Calculated properties

At the r²SCAN+rVV10//rev-vdW-DF2 level, CH₃OH on chd-precovered Ru(101̄5) (1.2 chd/nm²) (1.69 nm² cell, chd: 1,3-cyclohexadiene) (remark: the same calculation in rev-vdW-DF2 missed its lab check on clean surfaces) shows an adsorption energy, with more negative values meaning stronger binding of -0.95 eV. According to HSE06, Ca on Al's site next to Zr on Al's site in alpha-Al2O3 (space group R-3c) (charge +2, spin 1, about C1 symmetry, nucleus: Ca with 6 O at 2.06 to 2.37 Å, part of the defect, 4.08 Å from the atom with the most spin) (remark: the isotropic part lacks core polarization) has a smallest-magnitude principal value of the ⁴³Ca hyperfine tensor of -9.64 MHz, a middle principal ⁴³Ca hyperfine interaction constant by absolute value of -12.5 MHz and a ⁴³Ca principal hyperfine constant A3 (largest in magnitude) of -16.4 MHz. According to HSE06, a pair made of gallium at a substitutional site and chromium in an interstitial position in Si (charge +1, spin 2, about Cs symmetry, nucleus: Si with 4 Si at 2.33 to 2.42 Å and 1 Cr at 2.52 Å, 2.52 Å from the atom with the most spin, mean of 2 alike) (remark: the isotropic part lacks core polarization) has an isotropic HFCC of ²⁹Si of 7.73 MHz and an A_dip(²⁹Si) (A∥ = A_iso + 2A_dip) of 0.97 MHz. According to r²SCAN on HSE06 geometries, a substitutional osmium impurity at the tin site in cassiterite (SnO₂) (charge +3, spin 1/2, about D2h symmetry, nucleus: O with 1 Os at 1.85 Å and 2 Sn at 2.26 to 2.27 Å, 1.85 Å from the atom with the most spin, mean of 2 alike) has a ¹⁷O NQCC of -2.32 MHz and a local spin population from Voronoi analysis of -0.016 electrons. At the HSE06 (partly with r²SCAN force constants) + T-matrix and Boltzmann transport level, nitrogen in an interstitial position in O1 Zn1 (charge state +1, 2 unpaired electrons, free-carrier scattering neglected, defect concentration 1 × 10²⁰ cm⁻³, directionally averaged) (remark: the same calculation in r2SCAN missed its lab check on dopants that give free carriers; the defect's scattering is probably a little low; leaves out scattering by the defect's spin or reorientation; from a small supercell, whose images affect the defect strongly) shows a decrease in the lattice contribution to the thermal conductivity at 300 K of 25 % and an extra thermal resistivity at T = 300 K of 6.2 m K/kW. At the r²SCAN level, a regular Hf–O bond near the a-HfO₂/a-SiO₂ interface (model 2) (0.9 Å into the amorphous HfO2 from interface 1, total charge 0, reaction: among the atoms of Hf-O + H2, a step that breaks Hf-O and H-H and forms Hf-O, Hf-H, Hf-O and O-H) (remark: one path at one site in one model; may include a change elsewhere in the stack; the end differs between HSE06 and r2SCAN; not checked against measurements) shows an energy of the reaction-path end point relative to the neutral site and H₂ at infinite separation of 1.71 eV. At the B3LYP-D4/C-PCM level, the third intermediate in the aqueous cleavage of the Si-N bond of Si(NH2)3-N(SiH3)2 (a cluster model of silicon nitride) by H2O2 (keeping its O-O bond) (3 further explicit waters, etchant at 1 mol/L, associative path; at this point: adduct) shows an interatomic distance r(Si-N) for the bond to the departing group of 1.834 Å. According to r²SCAN on HSE06 geometries, a pair made of a substitutional lanthanum impurity at the zirconium site and hydrogen in an interstitial position in O4 Si1 Zr1 (space group I4₁/amd) (charge +1, spin 1/2, about C1 symmetry, nucleus: La with 8 O at 2.29 to 2.58 Å, part of the defect, 2.58 Å from the atom with the most spin) (remark: this charge is never the stable one; the isotropic part lacks core polarization) has a ¹³⁹La isotropic hyperfine coupling constant of 0.15 MHz and an anisotropic HF constant b of ¹³⁹La (defined by A∥ = a + 2b) of 24.7 MHz. At the PBEsol ΔSCF on HSE06 geometries level, a Si atom (bonded to 3 Si at 2.33 to 2.36 Å; 2.2 Å from the defect's centre; 2.9 Å into the Si from the interface) at a Si vacancy (charge -1; spin moment 1 μB; 2.9 Å into the Si from the interface) in a stack of (110)Si/SiO₂ structure (remark: atoms' shifts narrowly missed their lab check; one small model of the interface; the frozen core made Si's shifts 12% too large in test molecules) shows a ΔEB^initial(Si 2p) vs. the same atom without the defect of -0.48 eV and a final-state contribution to the Si 2p core-level shift relative to the same atom without the defect of -0.40 eV. At the optB88-vdW//rev-vdW-DF2 level, Cu(hfac)2 adsorbed on Al-terminated θ-CuAl2(001) precovered with 10.9 H per nm² (1.83 nm² cell, hfac: hexafluoroacetylacetonate) (remark: the same calculation in rev-vdW-DF2 missed its lab check on clean surfaces; the surface itself rearranges; the layer rearranges into a higher form than its reference, and a lower one may exist; it may split as it lands) shows an adsorption energy, with more negative values meaning stronger binding of -5.35 eV and a change in adsorption energy relative to the clean surface (positive = weaker binding) of 1.25 eV. At the HSE06-D3(BJ)//r²SCAN+rVV10 level, the reaction (O)2Ti(NMe2)2* + H2O → (O)2Ti(NMe2)(OH)* + HNMe2 (co-reactant's ligand exchange; following O-H* + Ti(NMe2)4 → O-Ti(NMe2)3* + HNMe2 and then O-H* + O-Ti(NMe2)3* → (O)2Ti(NMe2)2* + HNMe2; the grafted Ti is bonded to two O of the surface) on anatase TiO₂(001) ALD starting surface with 4.7 terminal hydroxyls (OH) per nm² (1.28 nm² surface cell) (remark: r2SCAN+rVV10 missed its lab check on barriers; the starting fragment isn't quite the equation's) shows a transition-state energy relative to the separated reactants of -0.03 eV, an Ea,rev (from adsorbed products) of 1.09 eV and a maximum uphill energy along the full pathway through desorption, from any state to any later one of 0.93 eV. According to transition-state theory with Eckart tunneling on ωB97M-V//ωB97X-D3(BJ), the gas-phase ligand exchange ZrCl4 + SiF4 → ZrCl3F + SiClF3 (remark: not checked against measurements; part of the path wasn't followed, so the barrier may be higher) has a log10 of the bimolecular rate constant in cm³/(molecule·s) at 100 °C (high-pressure limit) of -23.1, a log10 of the bimolecular rate constant in cm³/(molecule·s) at 200 °C (high-pressure limit) of -21.1, a log10 of the bimolecular rate constant in cm³/(molecule·s) at 300 °C (high-pressure limit) of -19.8 and a log10 of the bimolecular rate constant in cm³/(molecule·s) at 400 °C (high-pressure limit) of -18.9. At the PBEsol ΔSCF on r²SCAN+rVV10 geometries level, a C atom (bonded to 3 H and O; C-O 1.39 Å) of intact adsorbed Ti(OMe)4 on hydroxylated monoclinic HfO₂(1̄11) surface (2.3 terminal OH/nm², 2.3 bridging OH/nm²) (coverage = 0.76/nm2) (remark: its lab check passed, but had no case like this; a bond of the surface opens) shows a C 1s BE (vs. E_vac of the adsorbate-free surface, one-point calibration to experiment) of 292.57 eV. According to LAK on r²SCAN geometries, 4H-SiC (P63mc) with V on 1.56% of the Si sites (7.6×10²⁰ cm⁻³) (periodic array of neutral dopants, site beside 4 C (quasi-cubic), at the undoped r2SCAN lattice, site symmetry m, no spin-orbit coupling) (remark: not checked against measurements; another form is close in energy, and other methods may prefer it) has a fraction of the conduction band edge state on vanadium of 17 % and an Ec(minority spin) − Ec(majority spin) of -0.089 eV. At the rev-vdW-DF2//r²SCAN+rVV10 level, the reaction Hf(CF3COO)3* + F* → Hf vacancy + HfF(CF3COO)3(g) at a top Hf atom (originally bonded to 6 F; already out on the surface, 6.3 Å from its lattice site) on F-covered monoclinic HfO₂(1̄11), 18.3 F atoms/nm² (reconstructed surface, 1.31 nm² cell) (remark: not checked against measurements; includes a rearrangement of the surface; the surface has many rebuilt forms, and lower ones may exist; the surface is metastable, as it has a lower form) shows an E_des of the etch product of 3.21 eV. At the LAK on r²SCAN geometries level, an O atom (bonded to 3 In and 1 Ga; to 3 In and 1 Zn without the defect; 2.94 Å from the defect) at interstitial H (charge -1; as a hydroxyl; nearest metals In at 2.3 Å, Zn at 2.3 Å, Zn at 2.6 Å, In at 2.7 Å and In at 2.8 Å) in amorphous In-Ga-Zn oxide (In:Ga:Zn = 3:1:1) (remark: such values missed their lab check; a learned potential made the glass; it may ionize in a larger cell; metals trap two of the electrons, and in HSE06 such forms are almost never as stable as charge +1) shows a ¹⁷O quadrupolar coupling constant C_Q of -2.96 MHz.